DFT results

| Compound | Method | E$_{rel}$ (start = 0) [eV] |
|---|---|---|
| Si: silicon with 1 Na added and 3 Si removed, in charge state −1, structure dd873f | PBEsol | -2.34 |